{"formula": "rhombohedral LaFeO3", "case": "ε_biax = +1.2% in the (0001) plane", "xc": "PBEsol+DMFT", "theoretical band gap [eV]": 2.92}
{"formula": "orthorhombic GeSi2", "sg": "Imma", "xc": "N12-SX", "theoretical band gap [eV]": 1.13}
{"formula": "trigonal CsNaZrF6", "sg": "P312", "xc": "DFT-PBEsol", "volume [Å³ per atom]": 20.8}
{"formula": "Hf2Mo2C3", "sg": "I4/mmm", "xc": "BEEF-vdW", "density of states within about 0.2 eV of the Fermi level [states/eV per atom]": 0.499}
{"formula": "rhombohedral ordered Sn0.2Ge0.8", "sg": "R3m", "xc": "DFT-PBEsol", "volume [Å³ per atom]": 25.2}
{"formula": "tetragonal Sc4YN5", "sg": "I4/m", "xc": "DFT-r2SCAN", "elastic Debye temperature [K]": 823.2}
{"formula": "monoclinic La6As2SbBi3", "sg": "C2/m", "case": "external pressure of 6 GPa", "xc": "DFT-PBEsol", "volume [Å³ per atom]": 29.9}
{"formula": "LiAlSe2", "sg": "P-3m1", "xc": "DFT-PBEsol", "remark": "without LO-TO splitting", "top optical phonon [cm⁻¹]": 425}
{"formula": "hexagonal CaAuBi", "sg": "P63mc", "case": "in the unit cell of CaAuSb", "xc": "DFT-PBEsol", "density of states within about 0.2 eV of the Fermi level [states/eV per atom]": 0.149}
{"formula": "Ba3SSe2", "sg": "Immm", "xc": "HISS", "volume [Å³ per atom]": 35.1}
{"formula": "rhombohedral IrAlF6", "sg": "R-3", "xc": "DFT-HSE06", "elastic constant C33 [GPa]": 113.1, "elastic constant C44 [GPa]": 73.52, "Poisson's ratio (Hill average)": 0.129, "longitudinal speed of sound in a polycrystal [km/s]": 4.153, "transverse speed of sound in a polycrystal [km/s]": 2.711, "elastic Debye temperature [K]": 388.6}
{"formula": "rhombohedral ScGeSe3", "sg": "R-3", "xc": "PET-OMAD-S+D3(BJ) (machine-learned potential)", "elastic constant C44 [GPa]": 20.14, "highest zone-centre vibration of the computed cell [cm⁻¹]": 325.1, "Poisson's ratio (Hill average)": 0.200}
{"formula": "B27 TiSi", "case": "+1.6% biaxial (100) strain at constant perpendicular cell length", "xc": "DFT-r2SCAN", "density of states within about 0.2 eV of the Fermi level [states/eV per atom]": 0.290, "energy relative to the unstrained cell [meV/atom]": 8.795, "mean in-plane stress, positive in tension [GPa]": 5.736}
{"formula": "tetragonal HfNi2Si2", "sg": "I4/mmm", "case": "external pressure of 15 GPa", "xc": "DFT-PBEsol", "density of states within about 0.2 eV of the Fermi level [states/eV per atom]": 0.528}
{"formula": "orthorhombic In5N2PSb2", "sg": "Imm2", "xc": "DFT-r2SCAN", "energy of formation [eV per atom]": 0.03}
{"formula": "trigonal LiLuS2", "sg": "P-3m1", "xc": "TASK", "theoretical band gap [eV]": 3.14}
{"formula": "rhombohedral In2CO", "sg": "R-3m", "xc": "DFT-PBEsol", "density of states within about 0.2 eV of the Fermi level [states/eV per atom]": 0.128}
{"formula": "trigonal Li3Hf2ZrSe6", "sg": "P-31m", "xc": "DFT-HSE06", "energy of formation [eV per atom]": -1.46}
{"formula": "cubic CrPdFe4", "sg": "F-43m", "xc": "HSEsol", "net moment [μB per atom]": 2.71}
{"formula": "tetragonal Mo2IrZn", "sg": "P4/mmm", "xc": "BEEF-vdW", "density of states within about 0.2 eV of the Fermi level [states/eV per atom]": 0.932, "mean Fermi velocity [10⁵ m/s]": 3.610}
{"formula": "Cs2LiIrBr6", "sg": "P-3m1", "xc": "DFT-r2SCAN", "remark": "doubtful", "hole mass (harmonic mean over directions) [m_e]": 2.364}
{"formula": "monoclinic Pb3S2Se", "sg": "C2/c", "case": "ε_biax = -0.8% in the (001) plane", "xc": "HISS+SOC", "volume [Å³ per atom]": 26.9}
{"formula": "rhombohedral Nb2InC", "sg": "R3m", "xc": "DFT-PBEsol", "lowest optical phonon at the zone centre (negative if imaginary) [cm⁻¹]": 87.41}
{"formula": "rhombohedral SrTl2O2", "sg": "R-3m", "xc": "rVV10", "theoretical band gap [eV]": 1.50}